Computed values

Task: estimate the r2SCAN result for monoclinic barium orthosilicate (P2_1/m, No. 11).
Answer: nearest neighbours (Si–O) 1.64 Å and nearest neighbours (Ba–O) 2.67 Å

Q: What does r2SCAN+rVV10 give for Na3CeTh2Te6 (C2/m)?
A: The nearest neighbours (Na–Te) is 3.17 Å, the nearest neighbours (Th–Te) is 3.17 Å and the nearest neighbours (Ce–Te) is 3.21 Å.

Q: What does r2SCAN+rVV10 give for tetragonal AgCu2TaSe4 (P-42m, No. 111)?
A: The nearest neighbours (Cu–Se) is 2.42 Å, the nearest neighbours (Ta–Se) is 2.46 Å and the nearest neighbours (Ag–Se) is 2.63 Å.

Task: estimate the r2SCAN result for cubic ytterbium (Im-3m, No. 229).
Answer: nearest neighbours (Yb–Yb) 3.53 Å

Q: What does r2SCAN give for hexagonal LiGdSi (P-62m, No. 189)?
A: The nearest neighbours (Li–Si) is 2.69 Å and the nearest neighbours (Gd–Si) is 3.00 Å.

Task: estimate the r2SCAN result for orthorhombic HfNiPd (Amm2, No. 38).
Answer: nearest neighbours (Hf–Ni) 2.62 Å and nearest neighbours (Hf–Pd) 2.69 Å

Task: estimate the r2SCAN result for CsCl-type TbCd.
Answer: nearest neighbours (Tb–Cd) 3.24 Å

Q: What does r2SCAN+rVV10 give for triclinic C9H12N8 (P-1, No. 2)?
A: The nearest neighbours (H–N) is 1.02 Å, the nearest neighbours (C–H) is 1.08 Å and the nearest neighbours (C–N) is 1.17 Å.

Q: What does r2SCAN give for tetragonal Nd2Cu2O2SeS (P4mm, No. 99)?
A: The nearest neighbours (Nd–O) is 2.32 Å, the nearest neighbours (Cu–S) is 2.37 Å and the nearest neighbours (Cu–Se) is 2.54 Å.

Q: What does r2SCAN give for ThTcAsN (P4/nmm)?
A: The nearest neighbours (Th–N) is 2.34 Å and the nearest neighbours (Tc–As) is 2.51 Å.

Task: estimate the r2SCAN+rVV10 result for FrAuThTe3 (Cmcm).
Answer: nearest neighbours (Au–Te) 2.77 Å, nearest neighbours (Th–Te) 3.11 Å and nearest neighbours (Fr–Te) 3.85 Å

Task: estimate the r2SCAN result for tetragonal zirconium diphosphide (I4/mcm, No. 140).
Answer: nearest neighbours (P–P) 2.17 Å and nearest neighbours (Zr–P) 2.74 Å